HfCo<sub>5</sub>P<sub>2</sub> (Immm, orthorhombic) by r2SCAN → formation energy -0.50 eV per atom
Zn<sub>13</sub>Al<sub>16</sub> (I-43m, cubic) by r2SCAN → mean Bader basin volume (Zn) 17.4 Å³, mean Bader basin volume (Al) 14.7 Å³